First-principles data

Crystal, Space group, Case, Theory, Result
GeVZn2, "P4/mmm, no. 123", -, DFT (LDA), mean density of states in a window of roughly ±0.2 eV centred on E_F 0.893 states/eV per atom; average electron speed at the Fermi level 3.014 10⁵ m/s; maximum spin magnetic moment on a single atom 0.000 μ_B
CN2Nb2W, "P-6m2, no. 187", -, WC, mean density of states in a window of roughly ±0.2 eV centred on E_F 0.271 states/eV per atom
GeIn2S2Te2, I-4m2, -, DFT-PBE, mean density of states in a window of roughly ±0.2 eV centred on E_F 0.258 states/eV per atom
GeHfSiTi, "Pmmm, no. 47", -, rev-vdW-DF2, mean density of states in a window of roughly ±0.2 eV centred on E_F 0.521 states/eV per atom
HfKLaNbO6, "F-43m, no. 216", -, DFT-PBE, mean density of states in a window of roughly ±0.2 eV centred on E_F 0.270 states/eV per atom
AgCo3, "Pm-3m, no. 221", -, DFT-PBE, mean density of states in a window of roughly ±0.2 eV centred on E_F 1.162 states/eV per atom; average electron speed at the Fermi level 2.965 10⁵ m/s; spin polarisation near the Fermi level -75.24 %; Voigt–Reuss–Hill shear modulus 75.56 GPa; Young's modulus E in the Hill approximation 196.4 GPa; elastic stiffness coefficient c11 226.1 GPa
ordered Ti0.75Zr0.25Si, "Pmmm, no. 47", -, DFT-PBEsol, mean density of states in a window of roughly ±0.2 eV centred on E_F 0.570 states/eV per atom
Ge7Pb, "Pmm2, no. 25", -, GFN1-xTB (tight binding), mean density of states in a window of roughly ±0.2 eV centred on E_F 0.051 states/eV per atom; Voigt–Reuss–Hill shear modulus 27.10 GPa; Young's modulus E in the Hill approximation 71.21 GPa; ν_VRH 0.314; longitudinal sound speed in the polycrystalline material 4.191 km s⁻¹; shear sound speed (polycrystalline) 2.183 km s⁻¹
ScSbSeTe2, R3m, -, DFT (LDA), mean density of states in a window of roughly ±0.2 eV centred on E_F 0.021 states/eV per atom; Voigt–Reuss–Hill shear modulus 29.09 GPa; Young's modulus E in the Hill approximation 72.03 GPa; elastic stiffness coefficient c11 90.37 GPa; elastic stiffness coefficient c12 25.21 GPa; elastic stiffness coefficient c13 28.18 GPa
SeZr3, "P6_322, no. 182", -, DFT-r2SCAN, mean density of states in a window of roughly ±0.2 eV centred on E_F 0.641 states/eV per atom
FIn2Sb, "P-6m2, no. 187", -, DFT (LDA), mean density of states in a window of roughly ±0.2 eV centred on E_F 0.411 states/eV per atom
BaAg5, P6/mmm, -, DFT-PBE, mean density of states in a window of roughly ±0.2 eV centred on E_F 0.434 states/eV per atom
AgAl5Cu4, "C2/m, no. 12", -, DFT-PBE, mean density of states in a window of roughly ±0.2 eV centred on E_F 0.222 states/eV per atom
AuCu I, -, "(001) biaxial strain, ε = -2%", revPBE+D3(BJ), mean density of states in a window of roughly ±0.2 eV centred on E_F 0.312 states/eV per atom; average electron speed at the Fermi level 10.73 10⁵ m/s
MoSi4TaZr2, "Pmm2, no. 25", in the Ti2TaMoSi4 lattice, DFT-PBEsol, mean density of states in a window of roughly ±0.2 eV centred on E_F 0.427 states/eV per atom
Hf2Zr2C3N, R3m, +3% uniaxial strain along [0001], SCAN, mean density of states in a window of roughly ±0.2 eV centred on E_F 0.160 states/eV per atom